First-principles data

crystal & symmetry & method & ΔH$_{f}$ [eV/atom] \\
\hline
CoIrSr$_{2}$ & R3m, no. 160 & r2SCAN+rVV10 & -0.12 \\
Hf$_{2}$Te$_{3}$ & C2/m, no. 12 & r2SCAN+rVV10 & -0.87 \\
La$_{3}$PdRh$_{2}$Sn$_{3}$ & P$\bar{6}$2m, no. 189 & DFT-r2SCAN & -0.94 \\
B$_{2}$Ce$_{5}$N$_{6}$ & C2/m, no. 12 & DFT-r2SCAN & -1.60 \\